Q: What does r²SCAN+D4 give for vanadium pentabromide (C2/m)?
A: The crystal lattice energy is 143.3 kJ mol⁻¹.

Task: estimate the r²SCAN+D4 result for I4O10 (P-1).
Answer: crystal lattice energy 249.6 kJ mol⁻¹

Task: estimate the r²SCAN+rVV10 result for Hg2IBr (I4mm).
Answer: crystal lattice energy 156.2 kJ mol⁻¹ and lattice energy E_latt excluding the dispersion term 92.4 kJ mol⁻¹

Q: What does r²SCAN+D4 give for arsenic(V) fluoride (P6_3/mmc)?
A: The crystal lattice energy is 42.3 kJ mol⁻¹.

Task: estimate the r²SCAN+D4 result for cubic nitrogen(IV) oxide.
Answer: crystal lattice energy 45.9 kJ mol⁻¹

Task: estimate the r²SCAN+D4 result for boron bromide (P6_3/m).
Answer: crystal lattice energy 44.3 kJ mol⁻¹

Task: estimate the r²SCAN+D4 result for trifluoroborane (P6_3/m).
Answer: crystal lattice energy 29.6 kJ mol⁻¹

Q: What does r²SCAN+D4 give for PCl5 (P63/mmc)?
A: The crystal lattice energy is 54.6 kJ mol⁻¹.